DFT results

Crystal  System  Functional  C_Q(¹¹⁵In) [MHz]  Voronoi atomic spin population ρ [electrons]
cubic In2O3  point defect Ni_In, charge 0, spin 1/2, on the In site with 6 O at a mean 2.18 Å, about Ci symmetry, nucleus: In with 6 O at 2.14 to 2.27 Å, 3.3 Å from the atom with the most spin, mean of 2 alike  DD-PBE0 on HSE06 geometries  165  0.000